DFT results

With PBEsol+D3(BJ), we obtain for the (11-20) surface of CsSrBr3 (space group R3c) (12.5 Å film) an electron affinity χ of 2.01 eV. With r2SCAN, we obtain for a (100) slab of AgBGeO4 (space group I-4) (9.7 Å film) an electron affinity χ of 3.52 eV. Calculations on the (010) surface of SnGeTe2 (space group Cm) (8.6 Å film) with r2SCAN yield an electron affinity χ of 4.01 eV. With PBEsol, we obtain for a (11-20) slab of Sn4MgTe5 (space group R-3m) (4.4 Å film) an electron affinity χ of 3.70 eV. With HSE06, we obtain for a (100) slab of BiKO2 (space group C2/c) (15.9 Å film) an electron affinity χ of 2.86 eV. With HSE06, we obtain for vanadium incorporated on the Zr sublattice in a sheet of TiZrI4 (1 in 6) an electron affinity χ of 3.47 eV. With r2SCAN, we obtain for a (100) slab of Mg3S2Se (space group Immm) (9.3 Å film) an electron affinity χ of 3.32 eV. With optB88-vdW, we obtain for a (010) slab of ZnMgSe2 (space group Pna21) (8.2 Å film) an electron affinity χ of 3.64 eV. Calculations on a (100) slab of Fr2AsOF5 (space group I4mm) (9.5 Å film) with HSE06 yield an electron affinity χ of 1.89 eV. Calculations on the (11-20) surface of KZnSb (space group P-6m2) (11.2 Å film) with PBEsol yield an electron affinity χ of 3.03 eV. With r2SCAN+D4, we obtain for a (100) slab of rubidium calcium trichloride (space group P4/mbm) (11.1 Å film) an electron affinity χ of 1.84 eV. With HSE06, we obtain for a (010) slab of Ca5S4Se (space group C2/m) (4.0 Å film) an electron affinity χ of 1.93 eV.